Computed values

According to r2SCAN, AlCrS3 [Pnma] (at 300 K) has a cutoff frequency for 50% of the phonon heat transport in 100 nm grains of 101 cm-1 and a cutoff frequency for 90% of the phonon heat transport in 100 nm grains of 185 cm-1. According to r2SCAN+U, Fe2PdO5 [C2/c] (at 600 K) has a cutoff frequency for 50% of the phonon heat transport in 100 nm grains of 89 cm-1 and a cutoff frequency for 90% of the phonon heat transport in 100 nm grains of 246 cm-1. At the r2SCAN level, Zn$_{2}$SiO$_{4}$-V (at 300 K) shows a cutoff frequency for 50% of the phonon heat transport in 100 nm grains of 81 cm-1 and a cutoff frequency for 90% of the phonon heat transport in 100 nm grains of 290 cm-1. According to r2SCAN+rVV10, RbGd2CuSe4 [Cmcm] (at 300 K) has a cutoff frequency for 50% of the phonon heat transport in 100 nm grains of 45 cm-1 and a cutoff frequency for 90% of the phonon heat transport in 100 nm grains of 96 cm-1. According to r2SCAN, Tm2Cu(SO4)2(TeO3)2 [P-1] (at 300 K) has a cutoff frequency for 50% of the phonon heat transport in 100 nm grains of 53 cm-1 and a cutoff frequency for 90% of the phonon heat transport in 100 nm grains of 290 cm-1. At the r2SCAN level, NaP [P2$_{1}$2$_{1}$2$_{1}$] (at 300 K) shows a cutoff frequency for 50% of the phonon heat transport in 100 nm grains of 53 cm-1 and a cutoff frequency for 90% of the phonon heat transport in 100 nm grains of 155 cm-1. At the r2SCAN+U level, CoSn2O5 [Cmcm] (at 600 K) shows a cutoff frequency for 50% of the phonon heat transport in 100 nm grains of 73 cm-1 and a cutoff frequency for 90% of the phonon heat transport in 100 nm grains of 393 cm-1. At the r2SCAN+U+rVV10 level, TiOBr [Pmmn] (at 300 K) shows a cutoff frequency for 50% of the phonon heat transport in 100 nm grains of 106 cm-1 and a cutoff frequency for 90% of the phonon heat transport in 100 nm grains of 405 cm-1. According to r2SCAN+rVV10, Ba$_{2}$AgAs [Fm-3m] (at 300 K) has a cutoff frequency for 50% of the phonon heat transport in 100 nm grains of 54 cm-1 and a cutoff frequency for 90% of the phonon heat transport in 100 nm grains of 98 cm-1. According to r2SCAN, DyAsSe [Pnma] (at 600 K) has a cutoff frequency for 50% of the phonon heat transport in 100 nm grains of 81 cm-1 and a cutoff frequency for 90% of the phonon heat transport in 100 nm grains of 147 cm-1. According to r2SCAN, Mg$_{2}$ZnO$_{3}$ [P-3m1] (at 300 K) has a cutoff frequency for 50% of the phonon heat transport in 100 nm grains of 210 cm-1 and a cutoff frequency for 90% of the phonon heat transport in 100 nm grains of 408 cm-1. According to r2SCAN, zircon-type TaBO$_{4}$ (at 300 K) has a cutoff frequency for 50% of the phonon heat transport in 100 nm grains of 129 cm-1 and a cutoff frequency for 90% of the phonon heat transport in 100 nm grains of 339 cm-1. At the r2SCAN level, SrWN$_{3}$ [C2/m] (at 300 K) shows a cutoff frequency for 50% of the phonon heat transport in 100 nm grains of 79 cm-1 and a cutoff frequency for 90% of the phonon heat transport in 100 nm grains of 185 cm-1. At the r2SCAN+rVV10 level, Sc$_{4}$Te$_{5}$S [C2/m] (at 300 K) shows a cutoff frequency for 50% of the phonon heat transport in 100 nm grains of 52 cm-1 and a cutoff frequency for 90% of the phonon heat transport in 100 nm grains of 114 cm-1. According to r2SCAN, Gd$_{4}$Zr$_{3}$O$_{12}$ [P-1] (at 600 K) has a cutoff frequency for 50% of the phonon heat transport in 100 nm grains of 66 cm-1 and a cutoff frequency for 90% of the phonon heat transport in 100 nm grains of 196 cm-1. According to r2SCAN, Na$_{2}$SeO$_{4}$ [Fddd] (at 300 K) has a cutoff frequency for 50% of the phonon heat transport in 100 nm grains of 59 cm-1 and a cutoff frequency for 90% of the phonon heat transport in 100 nm grains of 180 cm-1.